Computed values

r2SCAN predicts that Hf3TiC2Se2 (P-3m1) (on the lattice of Hf3TiC2S2) has a mean distance to the nearest neighbour of 2.333 Å and a mean distance from the Se site to its 6 nearest neighbours of 2.650 Å.
PBEsol+SOC gives Cu2MnTiS4 (Fmm2) a net magnetic moment of 0.00 μB per atom.